Calculated properties

Crystal & Case & Functional & Remark & Result \\
\hline
monoclinic HfO$_2$(001) hydroxylated to 7.6 bridged OH groups/nm² & O atom (bonded to H and C; donating an H bond to O) of intact adsorbed acetic acid, surface coverage 0.95 nm⁻² & r2SCAN ΔSCF on r2SCAN+rVV10 geometries & its lab check passed, but had no case like this; at best metastable, as a reacted form is lower & E$_B$(O 1s) (adsorbate-free surface E$_{vac}$ = 0, calibrated to one experimental line) 538.95 eV; ΔBE(O 1s) vs. the substrate peak 3.65 eV; initial-state component of the O 1s binding energy shift with respect to the substrate line 2.02 eV; final-state term of ΔE$_B$(O 1s) relative to the substrate peak 1.63 eV \\
α-cristobalite SiO$_2$(101) with a single-silanol density of 4.9 nm⁻² & band of the Si-O stretch of OH bonded to Si (mixed with the bend of OH bonded to Si; motion of the slab's own bonds; the lower in wavenumber of 2 such; 2 modes per cell) at the reacting site before the step O-SiMe3* + SiH2Cl2 → O-SiH2Cl* + SiMe3Cl (earlier: SiMe3(NMe2) binds at O-H and loses NMe2 as HNMe2), simulation cell of 1.6 nm² & rev-vdW-DF2 & - & mean bond distance of the stretching bonds 1.645 Å \\